Simulation summary

Crystal & Space group & System & Functional & Result \\
\hline
Al & Fm-3m & randomly placed Ta atoms on Al sites, 2.9 per 100 lattice sites & DFT-PBEsol & typical distance from Ta to the nearest Ta 4.41 Å; typical distance from Ta to the nearest Al 2.79 Å; typical distance from Al to the nearest Al 2.81 Å \\
Rh & Fm-3m & randomly distributed Ta_Rh substitutional defects, 2.9 per 100 lattice sites & DFT-PBEsol & typical distance from Ta to the nearest Ta 4.18 Å; typical distance from Ta to the nearest Rh 2.64 Å; typical distance from Rh to the nearest Rh 2.66 Å \\